Simulation summary

| formula | symmetry | theory | average distance d_avg from In to the 10 nearest atoms [angstrom] |
|---|---|---|---|
| Mn2Al3In | Fmmm | DFT (r2SCAN) | 2.852 |